First-principles data

formula, space group, system, method, remark, result
Ba2CdO3, Imm2, -, HSE06 hybrid DFT, -, calculated smallest valence-to-conduction band separation at the same k-point 3.14 eV; calculated Eg (with SOC) 2.26 eV
Ag2HgGeTe4, Pmn21, -, r2SCAN+rVV10, -, volume per atom 31.6 Å^3/atom
LaAg13Al12O26, "P-1, no. 2", -, r2SCAN meta-GGA, -, density 6.33 g/cm^3; cohesive energy per atom 5.17 eV/atom
SrSc4InON2, "Cmcm, no. 63", -, r2SCAN meta-GGA, the magnetic order is undecided, total magnetic moment per atom 0.07 μB per atom
ScTiN, "R-3m, no. 166", (10-17) surface plane, r2SCAN meta-GGA, -, γ_surf 1.49 J/m²
Ni2RhGe3, "Cmmm, no. 65", -, r2SCAN meta-GGA, -, density 8.18 g/cm^3; cohesive energy per atom 4.62 eV/atom; total DOS at the Fermi energy 0.622 per eV per atom
Sn4TeSe3, Cmc21, -, G₀W₀@r2SCAN (with r2SCAN's spin-orbit coupling added), -, "calculated direct bandgap Eg,dir (G0W0 with SOC) 1.24 eV; calculated energy of the minimum direct gap above Eg in G₀W₀ with SO coupling 0.21 eV"
LaAl2Ge2, "P-3m1, no. 164", "(01-11) surface plane, slab: large", r2SCAN meta-GGA, -, adsorption energy E_ads of H at the r2SCAN level -0.54 eV
NaTi2Ta2N5, "C2/m, no. 12", (010) surface plane, r2SCAN meta-GGA, -, vacuum work function 2.23 eV
HgBiAs, "P3m1, no. 156", -, r2SCAN+rVV10, -, volume per atom 27.4 Å^3/atom
LiZn6Mo16TcO56, "P1, no. 1", -, r2SCAN meta-GGA, -, cohesive energy per atom 5.29 eV/atom
Ni35IrTe24, "Pm, no. 6", (100) surface plane, r2SCAN meta-GGA, -, γ_surf 0.71 J/m²